Simulation summary

Q: What does PBEsol ΔSCF on r2SCAN+rVV10 geometries give for a surface Ga atom (bonded to 3 O, and to F of the adsorbate; 0.1 Å below the adsorbate-free surface's top heavy atom) beside reacted hexafluorobutadiene (split into F (on Ga) and C4F5 (on Ga and O)) on bare β-Ga2O3(010) (coverage 0.73 per nm²) (remark: its lab check passed, but had no case like this; the surface is metastable, as it has a lower form; its calibration, in a metal, may not carry over; other products may be lower)?
A: The Ga 2p3/2 binding energy (referenced to the vacuum level of the adsorbate-free surface, calibrated to one measured line) is 1122.98 eV.

Task: estimate the r2SCAN ΔSCF on r2SCAN+rVV10 geometries result for a surface Ga atom (bonded to 3 N, and to N of the adsorbate; level with the adsorbate-free surface's top heavy atom) beside intact adsorbed pyridine on clean GaN(10-10) slab (at a coverage of 1.01/nm²) (remark: its lab check passed, but had no case like this; its calibration, in a metal, may not carry over).
Answer: Ga 2p3/2 binding energy (referenced to the vacuum level of the adsorbate-free surface, calibrated to one measured line) 1121.89 eV

Q: What does HSE06 ΔSCF on r2SCAN+rVV10 geometries give for a Ga atom (bonded to 3 C, and to O of the surface) of intact adsorbed GaMe3 on bare monoclinic ZrO2(-111) (coverage 0.75 per nm²) (remark: its lab check passed, but had no case like this; its calibration, in a metal, may not carry over)?
A: The Ga 2p3/2 binding energy (referenced to the vacuum level of the adsorbate-free surface, calibrated to one measured line) is 1121.57 eV.

Q: What does r2SCAN ΔSCF on r2SCAN+rVV10 geometries give for a Ga atom (in C2H6Ga; bonded to 2 C, and to 2 O of the surface) of the adsorbed product of the step O-H* + GaMe3 → O-GaMe2* + CH4 on hydroxylated ZnO(10-10) surface of wurtzite with 3.0 terminal OH, 3.0 bridging OH and 3.0 H2O molecules per nm² (at a coverage of 0.75/nm²) (remark: its lab check passed, but had no case like this; its calibration, in a metal, may not carry over; the product may have lower forms)?
A: The Ga 2p3/2 binding energy (referenced to the vacuum level of the adsorbate-free surface, calibrated to one measured line) is 1121.75 eV.